{"compound": "KSr2InBr6", "space_group": "R3", "system": "I substituting for Br (site 1 of 2), 1 in 18", "method": "r2SCAN", "substitution energy E_sub [eV]": 0.59}
{"compound": "CoTi2", "space_group": "I4/mcm, #140", "system": "neutral antisite Ti on the Co sublattice, Co-rich limit, 24-atom supercell", "method": "MACE-MPA-0 (machine-learned potential)", "E_form [eV]": 2.25}